Calculated properties

Formula; Symmetry; System; Method; Remark; Result
a free-standing (-111) film of 6 cation layers cut from monoclinic (P21/c) ZrO2; -; 2×1 cell, bare, doped with 2 Y for Zr and 1 O vacancy per 89 Å² cell, dopants in the middle layers; one-shot HSE06 on r2SCAN+rVV10 orbitals and geometries; not checked against measurements; solution energy (taking up bixbyite Y2O3 and giving off monoclinic ZrO2) 0.666 eV per Y
gas-phase protolysis Cu(iPr-amd) + (CH3)2NNH2 → Cu(CH3N(CH3)NH) + HiPr-amd; -; HiPr-amd: N,N'-diisopropylacetamidine, iPr-amd: N,N'-diisopropylacetamidinate; ωB97M-V//ωB97X-D3(BJ); -; "Eckart tunneling factor at the highest transition state (100 °C) 1; Eckart tunneling factor at the highest transition state (200 °C) 1; Eckart tunneling factor at the highest transition state (300 °C) 1; Eckart tunneling factor at the highest transition state (400 °C) 1"
hexagonal La2O3, clean (0001) surface; -; ordered monolayer of the thiol C12H26S (R-SH → RS* + H*, R = dodecyl, H* on a surface anion); r2SCAN+rVV10 on rev-vdW-DF2 geometries; "not checked against measurements; a small difference, which magnifies errors; at one density or more, includes a rearrangement of the surface"; "reaction energy per added molecule (on going from 2.99 to 3.74 per nm², negative if favourable) -3.7 eV; reaction energy per added molecule (on going from 3.74 to 4.99 per nm², negative if favourable) -0.2 eV"
sapphire (alumina); -; Ir_Al defect, charge -3, spin 1/2, about C1 symmetry, nucleus: Ir with 3 O at 1.98 to 2.25 Å, part of the defect and with the most spin; HSE; "transition-metal guests' couplings missed their lab check; this charge is never the stable one; much of the isotropic part may be the PAW potential's error; the PAW potential made test molecules' isotropic parts too large; the orbital term is left out, and may be large; the isotropic part lacks core polarization; in a test radical the isotropic part was over 25% off the all-electron value"; isotropic ¹⁹³Ir hyperfine coupling a 269 MHz
(0001)-oriented wurtzite GaN between shorted (110)-oriented vanadium electrodes; -; 8 cation planes thick, bcc V strained to fit the film, single domain, planes counted from the interface that the polarization points away from; r2SCAN+rVV10; "not checked against measurements; an interface reacted"; "mean cation Bader charge in cation plane 7 1.45 e; mean cation Bader charge in cation plane 8 0.55 e"
aqueous cleavage of the Si-O bond of SiF3-OAl(OH)3⁻ (a cluster model of a silicate of Al) by F⁻; -; 3 further explicit waters, etchant at 1 mol/L, associative path; r2SCAN-D4/SMD//B3LYP-D4; "this method missed its lab check; continuum solvation is poor at so high a charge; includes the metal's uptake of water; the metal may hold too few waters; forms with a further bridge, which can be much lower, were left out"; "Gibbs energy of the fourth transition state relative to the separated reactants (Si-O breaks, 25 °C) 34.2 kJ/mol; Gibbs energy of the product complex relative to the separated reactants (25 °C) 7.8 kJ/mol"
α-cristobalite SiO2(101) surface with 4.9 single silanol groups/nm²; -; "reaction O-Zr(C5H5)(NMe2)2* + H2 → O-ZrH(C5H5)(NMe2)* + HNMe2 (co-reactant's ligand exchange; following O-H* + ZrCp(NMe2)3 → O-Zr(C5H5)(NMe2)2* + HNMe2; the grafted Zr is bonded to one O of the surface), 1.63 nm² cell"; transition-state theory on HSE06-D3(BJ)//r2SCAN+rVV10 with a ωB97M-V cluster correction; r2SCAN+rVV10 missed its lab check on barriers; "log10 of the rate of crossing the barrier in s⁻¹ (from the gas at 1 Torr, per free site, 100 °C) -10.1; log10 of the rate of crossing the barrier in s⁻¹ (from the gas at 1 Torr, per free site, 200 °C) -7.0; log10 of the rate of crossing the barrier in s⁻¹ (from the gas at 1 Torr, per free site, 300 °C) -5.0; log10 of the rate of crossing the barrier in s⁻¹ (from the gas at 1 Torr, per free site, 400 °C) -3.6"
Si0.5Ge0.5(100), with OH on each dimer's Si and H on its Ge, on alternate sides of the row; -; "reaction O-H* + Si2Cl6 → O-Si(SiCl3)Cl2* + HCl (first ligand exchange; SiCl3 = trichlorosilyl), 1.22 nm² cell"; RPBE//r2SCAN+rVV10; "not checked against measurements; one random arrangement of the alloy"; "adsorption energy before reaction (negative if bound) 0.60 eV; reaction energy (from the separated reactants to the separated products) 0.07 eV; reaction energy (from the separated reactants to the separated products, at the best site found) 0.01 eV; reaction energy (from the separated reactants to the adsorbed products, before desorption) 0.45 eV; desorption energy of the gaseous product -0.38 eV"
O diffusion away from the bulk at the Si-terminated IrSi(011) surface; -; axes b < a < c, the most weakly bound atom of an adsorbed layer of 10.2 O atoms/nm² (8 per cell), with the others left on the surface, from its most stable site up to 2.15 Å deep to that on the surface; BEEF-vdW on rescaled rev-vdW-DF2 geometries; "not checked against measurements; the layer reconstructs the surface, and other reconstructions may be lower; a whole plane shifted sideways, so it may depend on the slab's size; the highest saddle may be that of a move along the surface; the saddle leads to a state with a displaced host atom"; overall barrier (without zero-point energy) 1.56 eV
AlN (aluminum nitride); -; Sr_Al defect, charge 0, spin 1/2, about Cs symmetry, nucleus: Al with 4 N at 1.87 to 1.90 Å, 3.2 Å from the atom with the most spin, mean of 2 alike; DD-PBE0 on HSE06 geometries; -; "quadrupole coupling eQVzz/h of ²⁷Al 2.49 MHz; net spin on the atom (in its Voronoi cell) -0.001 electrons"
amorphous indium gallium oxide with an atomic In:Ga ratio of 3:1; -; "O atom (bonded to 2 In and 1 Ga; 2.65 Å from the defect) at interstitial H (charge +1; as a hydroxyl; nearest metals Ga at 2.2 Å, In at 2.6 Å, In at 3.0 Å, Ga at 3.1 Å and In at 3.2 Å)"; r²SCAN; "not checked against measurements; a learned potential made the glass; without the cell's charged background, about 0.2 eV higher per unit of positive charge; with the core hole its sign may differ"; "initial-state O 1s binding-energy shift (relative to its element's mean in the defect-free film) 0.01 eV; initial-state O 1s binding-energy shift (relative to the same atom without the defect) 0.11 eV"
wz-GaN:Ca,Nb with 33.3% Ca and 16.7% Nb as percentages of all cation sites; -; stress-free, one quasi-random Ga24Ca16Nb8N48 cell, lowest unconstrained path found for polarization reversal in 48 formula units; LDA; not checked against measurements; switching barrier 43.9 meV per formula unit
amorphous gallium zinc oxide with an atomic Ga:Zn ratio of 1:2; -; O atom (bonded to 3 Ga at 1.85 to 1.89 Å), defect-free, quenched sample 4; r2SCAN with semicore states; "such values missed their lab check; a learned potential made the glass"; quadrupole coupling C_Q of ¹⁷O 5.82 MHz
interlayer of oxygen (7 atoms/nm²) sandwiched between two (0001) surfaces of C40-type VSi2; -; listed from the bottom up, close-packed rows parallel; GGA-PBEsol; "the same calculation in r2SCAN missed its lab check; an idealized interface; the parted faces rebuild; a lower structure may exist"; work of separation (at the weakest cut) 2.30 J/m²
clean rutile SnO2(110) surface; -; ligand transfer O* + BBr3 → O-BBr2* + Br*, which hands Br to a top Sn atom (originally bonded to 5 O), 1.29 nm² cell; HSE06-D3(BJ)//r2SCAN+rVV10; "not checked against measurements; sensitive to the slab's thickness"; "adsorption energy before reaction (negative if bound) -1.38 eV; reaction energy (from the separated reactants to the product) -3.55 eV"
adsorbate-free Cu(111); -; N atom (bonded to 2 C and Si, and to Cu of the surface) of intact adsorbed SiH2(NEt2)2, coverage 0.67 per nm²; RPBE ΔSCF on r2SCAN+rVV10 geometries; its lab check passed, but had no case like this; core-level N 1s binding energy (from the Fermi level, calibrated to one measured line) 398.66 eV
zb-AlN:Sr,Ge with Sr on 25% and Ge on 25% of cation sites; -; stress-free, one quasi-random Al24Sr12Ge12N48 cell; r2SCAN+rVV10; -; "mean Bader charge of Al 2.47 e; mean Bader charge of Ge 1.96 e; mean Bader charge of Sr 1.43 e; mean Bader charge of N -2.08 e"
β-Si3N4(10-10) with NH2 and NH coverages of 4.5 and 4.5 nm⁻²; -; "etch step (*N)2SiF2 + HF(g) + H2O(g) → (*N)SiF3 + *NH + H2O(g) (HF breaking the Si-N back bond, with H2O as the proton's relay; once the site has reacted with 1 HF), 1.32 nm² cell"; transition-state theory on r2SCAN+rVV10; "this method missed its lab check on barriers; a lower path may exist"; "log10 of the rate constant of crossing the barrier in s⁻¹ (from the adsorbed state, 25 °C) -23.6; log10 of the rate constant of crossing the barrier in s⁻¹ (from the adsorbed state, 250 °C) -8.0; log10 of the rate constant of crossing the barrier in s⁻¹ (from the adsorbed state, 600 °C) 0.4"
Zn on Zr's site in amorphous Ru50Zr50; -; mean over sites; r²SCAN; "not checked against measurements; a learned potential made the glass; only 1 site gave a value"; substitution energy (against bulk Zn and bulk Zr) 1.19 eV
dissociation step *Ir(CH2CHCH2)(CO)3 → *Ir(CO)3 + *CH2CHCH2 on the (100) facet of Ir; -; -; optB88-vdW//rev-vdW-DF2; "the same calculation in rev-vdW-DF2 missed its lab check; it probably has a faster way to split"; "activation barrier from the adsorbed reactant 0.39 eV; energy of the transition state relative to the gas-phase reactant -4.61 eV"
reaction Ru(C6H6)(chd)(g) + 6 Al(C2H5)3(g) → RuAl6(s) + 2 C6H6(g) + 9 C2H4(g) + 9 C2H6(g) + H2(g); -; chd: 1,3-cyclohexadiene; ωB97M-V with measured sublimation enthalpies and rev-vdW-DF2's formation energy of the solid; this method missed its lab check; reaction enthalpy at 298 K -1.75 eV
vapor-phase conversion of TiBr4 and In(CH3)3 into Ti(CH3)Br3 and In(CH3)2Br by exchange of ligands; -; -; transition-state theory with Eckart tunneling on PBE0-D3(BJ)//ωB97X-D3(BJ); "not checked against measurements; part of the path wasn't followed, so the barrier may be higher"; "log10 of the rate constant in cm³ molecule⁻¹ s⁻¹ (100 °C, high-pressure limit) -16.5; log10 of the rate constant in cm³ molecule⁻¹ s⁻¹ (200 °C, high-pressure limit) -16.3; log10 of the rate constant in cm³ molecule⁻¹ s⁻¹ (300 °C, high-pressure limit) -16.1; log10 of the rate constant in cm³ molecule⁻¹ s⁻¹ (400 °C, high-pressure limit) -15.9"
clean Ge(001)-2×1; -; "reaction InCl3(g) → InCl2* + Cl* (dissociative adsorption; the two halves go to neighbouring atoms of two dimers in one row) at whichever two nearby dimer atoms give the lowest path (bare Ge and bare Ge), 2.56 nm² cell"; rev-vdW-DF2//r2SCAN+rVV10; "not checked against measurements; a state with two lone dangling bonds may have a lower, spin-polarized form; other bonds change too"; reaction energy (from the separated reactants to the product) -2.41 eV
ordered Hf0.5Zr0.5O2; Pc; La_Hf-C_O pair, polar orthorhombic phase, Hf and Zr in alternate (001) planes, charge +1, at a 4-fold site of O, C1 symmetry, local vibrational mode: the only one; r²SCAN; its lab check passed, but had no case like this; "harmonic wavenumber 882 cm-1; harmonic wavenumber (¹³C in place of ¹²C at the defect's C) 859 cm-1"